Calculated properties

According to HSE06 hybrid DFT, Na on Ga's site in zinc-blende GaP [F-43m] (charge -2) (remark: its small supercell probably lowers the symmetry) has a radial distance R of the 4 nearest P atoms from Na of 2.54 Å and a stretching force constant between sodium and each of its 4 nearest phosphorus atoms of 4.7 eV/Å².